* β-Ga2O3 in C2/m, In on Ga's site next to Li on Ga's site, charge -1, spin 1/2, on the Ga site with 4 O at a mean 1.84 Å and the Ga site with 6 O at a mean 2.00 Å, about C1 symmetry, nucleus: O with 3 Ga at 1.85 to 1.95 Å, 2.76 Å from the atom with the most spin: DD-PBE0 on HSE06 geometries isotropic ¹⁷O hyperfine coupling a -3.24 MHz, axial ¹⁷O hyperfine coupling b (A∥ = a + 2b) -3.62 MHz, quadrupole coupling eQVzz/h of ¹⁷O 7.07 MHz, net spin on the atom (in its Voronoi cell) 0.017 electrons
* monoclinic HfO2 in P21/c, Lu on Hf's site next to Sn on Hf's site, charge 0, spin 1/2, about C1 symmetry, nucleus: O with 3 Hf at 2.15 to 2.21 Å and 1 O at 2.24 Å, with the most spin: r2SCAN on HSE06 geometries (remark: in a test radical the isotropic part was over 25% off the all-electron value) isotropic ¹⁷O hyperfine coupling a -82.3 MHz, axial ¹⁷O hyperfine coupling b (A∥ = a + 2b) -83.7 MHz
* Si2N2O in Cmc21, Co on Si's site, charge -1, spin 2, about C1 symmetry, nucleus: O with 1 Si at 1.59 Å and 1 Co at 1.79 Å, 1.79 Å from the atom with the most spin: PBEsol on HSE06 geometries isotropic ¹⁷O hyperfine coupling a -17.5 MHz, axial ¹⁷O hyperfine coupling b (A∥ = a + 2b) -2.78 MHz, quadrupole coupling eQVzz/h of ¹⁷O -2.96 MHz, net spin on the atom (in its Voronoi cell) 0.228 electrons
* bixbyite yttrium oxide, Ge_Y–H_i, charge -1, spin 1/2, on the Y site with 6 O at a mean 2.28 Å, about C1 symmetry, nucleus: O with 1 Ge at 1.93 Å and 3 Y at 2.24 to 2.41 Å, 1.93 Å from the atom with the most spin: r2SCAN on HSE06 geometries (remark: this charge is never the stable one; in a test radical the isotropic part was over 25% off the all-electron value) isotropic ¹⁷O hyperfine coupling a -10.6 MHz, axial ¹⁷O hyperfine coupling b (A∥ = a + 2b) -7.99 MHz
* HfSiO4 in I41/amd, Ti on Hf's site next to a vacancy of O, charge +1, spin 1/2, about Cs symmetry, nucleus: O with 1 Si at 1.62 Å, 1 Hf at 2.09 Å and 1 Ti at 2.16 Å, 2.16 Å from the atom with the most spin, mean of 2 alike: DD-PBE0 on HSE06 geometries isotropic ¹⁷O hyperfine coupling a 1.33 MHz, axial ¹⁷O hyperfine coupling b (A∥ = a + 2b) -1.59 MHz, net spin on the atom (in its Voronoi cell) 0.008 electrons
* bixbyite indium oxide, Zn_In–F_i, charge -1, spin 1/2, on the In site with 6 O at a mean 2.18 Å, about C1 symmetry, nucleus: O with 3 In at 2.11 to 2.17 Å and 1 Zn at 2.28 Å, 2.63 Å from the atom with the most spin: r2SCAN on HSE06 geometries (remark: in a test radical the isotropic part was over 25% off the all-electron value) isotropic ¹⁷O hyperfine coupling a -25.2 MHz, axial ¹⁷O hyperfine coupling b (A∥ = a + 2b) -17.4 MHz
* corundum (alumina), Mg_Al–Cu_i, charge -1, spin 1/2, about C3 symmetry, nucleus: O with 3 Al at 1.79 to 1.88 Å and 1 Cu at 2.14 Å, 2.38 Å from the atom with the most spin, mean of 3 alike: r2SCAN on HSE06 geometries (remark: this charge is never the stable one; in a test radical the isotropic part was over 25% off the all-electron value) isotropic ¹⁷O hyperfine coupling a -175 MHz, axial ¹⁷O hyperfine coupling b (A∥ = a + 2b) -15.1 MHz
* magnesium oxide, Li_Mg–Sc_Mg, charge +1, spin 1/2, about Cs symmetry, nucleus: O with 5 Mg at 2.06 to 2.11 Å and 1 Li at 2.07 Å, 2.99 Å from the atom with the most spin, mean of 2 alike: r2SCAN on HSE06 geometries (remark: HSE06, which gave the structure, may spread the hole too far; in a test radical the isotropic part was over 25% off the all-electron value) isotropic ¹⁷O hyperfine coupling a -7.53 MHz, axial ¹⁷O hyperfine coupling b (A∥ = a + 2b) -10.8 MHz
* HfZrO4 in Pc, Rh on Hf's site, polar orthorhombic phase, Hf and Zr in alternate (001) planes, charge +1, spin 1, about C1 symmetry, nucleus: O with 1 Rh at 1.80 Å, 1 Hf at 2.48 Å and 1 Zr at 2.51 Å, 1.8 Å from the atom with the most spin: DD-PBE0 on HSE06 geometries isotropic ¹⁷O hyperfine coupling a -21.3 MHz, axial ¹⁷O hyperfine coupling b (A∥ = a + 2b) 24.5 MHz, quadrupole coupling eQVzz/h of ¹⁷O 2.52 MHz, net spin on the atom (in its Voronoi cell) 0.602 electrons
* quartz (silica) in P3221, B_Si–S_O, charge +2, spin 1/2, about C1 symmetry, nucleus: O with 2 Si at 1.62 Å, 2.83 Å from the atom with the most spin: DD-PBE0 on HSE06 geometries isotropic ¹⁷O hyperfine coupling a -15.6 MHz, axial ¹⁷O hyperfine coupling b (A∥ = a + 2b) -4.21 MHz, quadrupole coupling eQVzz/h of ¹⁷O -5.30 MHz, net spin on the atom (in its Voronoi cell) 0.028 electrons
* monoclinic zirconia in P21/c, C_O–Hf_Zr, charge +3, spin 1/2, on the O site with 3 Zr at a mean 2.09 Å, about C1 symmetry, nucleus: O with 1 C at 1.39 Å and 3 Zr at 2.21 to 2.63 Å, 1.39 Å from the atom with the most spin: DFT-HSE06 isotropic ¹⁷O hyperfine coupling a -10.0 MHz, axial ¹⁷O hyperfine coupling b (A∥ = a + 2b) -14.8 MHz, quadrupole coupling eQVzz/h of ¹⁷O -7.81 MHz, field-gradient asymmetry η 0.66, net spin on the atom (in its Voronoi cell) 0.093 electrons, net s spin on the atom (in its PAW sphere) 0.001 electrons
* anatase (titanium dioxide), Co_Ti, charge +2, spin 3/2, about C1 symmetry, nucleus: O with 3 Ti at 1.91 to 2.00 Å, 4.21 Å from the atom with the most spin, mean of 2 alike: DD-PBE0 on HSE06 geometries (remark: a lower, rearranged state exists) isotropic ¹⁷O hyperfine coupling a -2.11 MHz, axial ¹⁷O hyperfine coupling b (A∥ = a + 2b) -1.95 MHz, net spin on the atom (in its Voronoi cell) 0.032 electrons
* hexagonal germanium dioxide, Y_Ge, charge +1, spin 1, about C1 symmetry, nucleus: O with 1 Ge at 1.81 Å and 1 Y at 2.44 Å, 2.91 Å from the atom with the most spin: DFT-HSE06 (remark: a lower, rearranged state exists; the ground state is unsure) isotropic ¹⁷O hyperfine coupling a -23.4 MHz, axial ¹⁷O hyperfine coupling b (A∥ = a + 2b) -67.6 MHz, quadrupole coupling eQVzz/h of ¹⁷O -14.1 MHz, field-gradient asymmetry η 0.75, net spin on the atom (in its Voronoi cell) 0.919 electrons, net s spin on the atom (in its PAW sphere) 0.013 electrons
* gallium nitride, Mn_Ga–O_N, charge +1, spin 2, about Cs symmetry, nucleus: O with 3 Ga at 1.99 to 2.00 Å and 1 Mn at 2.15 Å, part of the defect, 2.15 Å from the atom with the most spin: PBEsol on HSE06 geometries isotropic ¹⁷O hyperfine coupling a -13.2 MHz, axial ¹⁷O hyperfine coupling b (A∥ = a + 2b) -1.95 MHz, quadrupole coupling eQVzz/h of ¹⁷O 2.15 MHz, net spin on the atom (in its Voronoi cell) 0.092 electrons
* zinc oxide, Na_Zn–V_O, charge 0, spin 1/2, about Cs symmetry, nucleus: O with 4 Zn at 1.94 to 1.99 Å, 1.94 Å from the atom with the most spin, mean of 2 alike: DD-PBE0 on HSE06 geometries (remark: this charge is never the stable one) isotropic ¹⁷O hyperfine coupling a -21.6 MHz, axial ¹⁷O hyperfine coupling b (A∥ = a + 2b) -4.16 MHz, quadrupole coupling eQVzz/h of ¹⁷O -0.83 MHz, net spin on the atom (in its Voronoi cell) 0.027 electrons
* IGZO in P2/m, W_In, Ga and Zn ordered in rows, charge +2, spin 1/2, on the In site with 6 O at a mean 2.19 Å, about Ci symmetry, nucleus: O with 1 Ga at 1.97 Å and 3 In at 2.17 to 2.27 Å, 3.95 Å from the atom with the most spin, mean of 2 alike: PBEsol on HSE06 geometries (remark: sensitive to the k-mesh) isotropic ¹⁷O hyperfine coupling a -16.5 MHz, axial ¹⁷O hyperfine coupling b (A∥ = a + 2b) -1.66 MHz, quadrupole coupling eQVzz/h of ¹⁷O -1.59 MHz, net spin on the atom (in its Voronoi cell) 0.011 electrons